Calculated properties

NaScSeTe (I2<sub>1</sub>2<sub>1</sub>2<sub>1</sub>)
functional: rev-vdW-DF2
remark: doubtful: it includes the strain energy of another functional's geometry
energy of formation: -1.18 eV per atom

intermetallic Sc<sub>3</sub>Zn<sub>2</sub>Ga (P4/mmm)
functional: SevenNet-0 (machine-learned potential)
elastic constant C44: 19.05 GPa
Poisson's ratio (Hill average): 0.416
longitudinal speed of sound in a polycrystal: 4.318 km/s
transverse speed of sound in a polycrystal: 1.635 km/s
elastic Debye temperature: 206.9 K